Calculated properties

1. C3H5NO2 (P-1): rVV10 (remark: without LO-TO splitting) highest zone-center phonon 3205 cm⁻¹
2. V4WIr5 (P4/mmm): MACE-MPA-0 (machine-learned potential) (remark: without LO-TO splitting) highest zone-center phonon 260 cm⁻¹
3. Fe4PtCo4 (I4/mmm): MACE-MPA-0 (machine-learned potential) (remark: without LO-TO splitting) highest zone-center phonon 239 cm⁻¹
4. AuRhSe2 (P63/mmc): DFT-PBEsol (remark: without LO-TO splitting) highest zone-center phonon 288 cm⁻¹
5. UFe2P2 (P4/nmm): DFT-PBEsol (remark: without LO-TO splitting) highest zone-center phonon 465 cm⁻¹
6. PtRu (P4/mmm), +3.38% shear strain between [001] and [100]: DFT-PBEsol (remark: without LO-TO splitting) highest zone-center phonon 220 cm⁻¹
7. HfTaF6 (Fm-3m): WC (remark: doubtful: a missing or small moment may come from starting with too little spin, or none; without LO-TO splitting) highest zone-center phonon 570 cm⁻¹
8. Ga2CoIr2FeHf2 (P-4m2): DFT-HSE06 (remark: without LO-TO splitting) highest zone-center phonon 233 cm⁻¹